With DD-r2SCANH, we obtain for a neutral O vacancy (4-fold site) in tetragonal Sc<sub>2</sub>SiO<sub>5</sub> [No. 141] (supercell of 32 atoms) (remark: doubtful: the moment doesn't fit the electron count, so bands are partly filled on this k-mesh) a computed widest gap in the density of states around E<sub>F</sub> of 3.417 eV, a computed energy separation between the highest filled and lowest empty states of 0.000 eV, a net μ<sub>spin</sub> per cell of 0.750 Bohr magnetons and a maximum atom-resolved spin moment of 0.063 Bohr magnetons.

Calculations on tetragonal K<sub>4</sub>Mg<sub>4</sub>As<sub>2</sub>BiSb [No. 107] with DFT (LDA) (remark: doubtful) yield a m<sub>h</sub>* (harmonic average over directions) of 0.486 m_e.

With DFT-PBEsol, we obtain for the (100) surface plane of tetragonal Ru<sub>2</sub>LaGeP [No. 107] (film 6.2 angstroms in thickness) an electron work function of 4.1 eV.

With DFT-r2SCAN, we obtain for NbW3 [Immm] a computed band gap E<sub>g</sub> of 0.0 eV.

Calculations on a neutral Bi vacancy (next to 8 Bi, 2 Ca and 2 La) in CaLaBi6 [P4/mmm] (32-atom cell, from the pure elements) with SevenNet-0 (machine-learned potential) yield an energy of formation of 0.2 eV.

With DFT-PBEsol, we obtain for Sc3ZnAl3Ge2 [P31m] a density of electronic states g(E) within roughly 0.4 eV on either side of the Fermi level of 0.468 states/eV per atom.

With SevenNet-0 (machine-learned potential), we obtain for the (101) surface plane of tetragonal FeMo<sub>4</sub>Nb<sub>5</sub> [No. 123] (film 9.3 angstroms in thickness) a γ<sub>surf</sub> of 2.8 J/m².

With rev-vdW-DF2, we obtain for Ga replacing Cd in triclinic CdPb<sub>3</sub>SSe<sub>3</sub> [No. 1] (1/4 substitution) (remark: doubtful: it includes the strain energy of another functional's geometry) a substitution energy of 0.7 eV.

With DFT-PBEsol, we obtain for Sr replacing La in tetragonal Pd<sub>5</sub>LaCaP<sub>2</sub> [No. 123] (1/4 substitution) a density of electronic states g(E) within roughly 0.4 eV on either side of the Fermi level of 0.278 states/eV per atom.

Calculations on a neutral Ga-on-Sb antisite defect (site 1 of 4) in orthorhombic Al<sub>5</sub>GaSb<sub>6</sub> [No. 25] (supercell of 48 atoms) with DFT-PBEsol (remark: doubtful) yield a net μ<sub>spin</sub> per cell of 0.248 Bohr magnetons and a maximum atom-resolved spin moment of 0.036 Bohr magnetons.

With DFT (LDA), we obtain for Ge replacing Al (site 2 of 3) in monoclinic Al<sub>3</sub>Ga<sub>5</sub>Sb<sub>8</sub> [No. 8] (1/6 substitution) (remark: doubtful: it includes the strain energy of another functional's geometry) a substitution energy of 0.9 eV.

With BEEF-vdW, we obtain for Al replacing Ga in tetragonal Ga<sub>2</sub>Cu<sub>2</sub>NiPdZr<sub>2</sub> [No. 115] (1/8 substitution) a density of electronic states g(E) within roughly 0.4 eV on either side of the Fermi level of 0.423 states/eV per atom.

With DFT-HSE06, we obtain for a neutral P vacancy (5-fold site) in Sr2Cu4GeP3 [P-4m2] (40-atom cell) a density of electronic states g(E) within roughly 0.4 eV on either side of the Fermi level of 0.205 states/eV per atom.

With PBEsol+DMFT, we obtain for a neutral O vacancy (site 2 of 2) in Sc2CoSnO6 [R3] (40-atom cell) a largest screened d-shell local moment in the paramagnetic phase of 2.884 Bohr magnetons and a largest instantaneous d-shell moment m<sub>inst</sub> of 2.912 Bohr magnetons.

With DFT-r2SCAN, we obtain for the (010) surface plane of monoclinic Ba<sub>4</sub>SbBr<sub>5</sub> [No. 12] (film 4.9 angstroms in thickness) an E<sub>vac</sub> − E<sub>CBM</sub> of 2.3 eV.

With DFT-r2SCAN, we obtain for a neutral O vacancy in trigonal OsSr<sub>2</sub>O<sub>6</sub> [No. 147] (supercell of 27 atoms) a computed widest gap in the density of states around E<sub>F</sub> of 0.973 eV and a computed energy separation between the highest filled and lowest empty states of 0.096 eV.

With rMS-RPBEl, we obtain for a neutral Sc-on-Ru antisite defect in rhombohedral SnRh<sub>2</sub>RuSc<sub>4</sub> [No. 166] (supercell of 32 atoms) a density of electronic states g(E) within roughly 0.4 eV on either side of the Fermi level of 0.594 states/eV per atom.

With DFT-PBEsol, we obtain for Mn replacing Fe in trigonal FeRuSrO<sub>6</sub> [No. 149] (1/6 substitution) (remark: doubtful: a reported test of magnetic order or of stability may not show what is said of it) a net μ<sub>spin</sub> per cell of 7 Bohr magnetons.

With DFT-HSE06, we obtain for the (100) surface of VGe2 [I4/mmm] (4.9 Å film) a computed band gap E<sub>g</sub> of 0.0 eV.

Calculations on Br replacing I in tetragonal K<sub>2</sub>TeI<sub>4</sub> [No. 139] (1/16 substitution) with DFT-HSE06 yield a lattice constant a of 8.325 Å, a cell parameter along the c axis of 9.210 Å, a mean separation between the doped site and its nearest neighbour (NN) of 2.797 Å and a volume change per atom of -1.127 %.

With r2SCAN+rVV10, we obtain for a neutral O vacancy (site 2 of 8) in MgCd2Zn5O8 [Pm] (32-atom cell, from the pure elements) an energy of formation of 4.4 eV.

With DFT (LDA), we obtain for trigonal Zn<sub>2</sub>CdSTe<sub>2</sub> [No. 156] a m<sub>h</sub>* (harmonic average over directions) of 0.157 m_e.

Calculations on the (110) surface plane of monoclinic NbAlO<sub>4</sub> [No. 15] (film 8.6 angstroms in thickness) with WC yield an ionization potential (IP) of 6.4 eV.

With DFT-r2SCAN, we obtain for the (11-20) surface plane of rhombohedral AlCuF<sub>6</sub> [No. 148] (film 9.7 angstroms in thickness) a maximum atom-resolved spin moment of 1.201 Bohr magnetons.